Computed values

When Mg_{Ga}–Mg_{Ga} in monoclinic gallium(III) oxide (charge 0, spin 1, on the Ga site with 4 O at a mean 1.84 Å and the Ga site with 6 O at a mean 2.00 Å, about C1 symmetry, nucleus: O with 3 Ga at 1.86 to 2.00 Å, 2.48 Å from the atom with the most spin) is calculated with HSE06, the Np↑ − Np↓ in the atom's PAW sphere is 0.134 electrons.
When Ga_{Al}–Va_{N} in 2H-aluminum nitride (charge -2, spin 1/2, about Cs symmetry, nucleus: N with 4 Al at 1.88 to 2.01 Å, 2.01 Å from the atom with the most spin, mean of 2 alike) is calculated with HSE06, the Np↑ − Np↓ in the atom's PAW sphere is 0.017 electrons.